Simulation summary

ordered Cs0.25Rb0.25Li0.5I in Imm2, -2% biaxial strain in the (100) plane / r2SCAN / theoretical smallest direct gap: 4.297 eV
dicalcium germanate in Ama2 / HSE06 / theoretical smallest direct gap: 5.282 eV
zirconium disulphide in R-3m / HSE06+D3(BJ) / theoretical smallest direct gap: 2.315 eV
ordered Rb0.5Cs0.25K0.25AgTe in C2/m / r2SCAN+SOC / theoretical smallest direct gap: 0.754 eV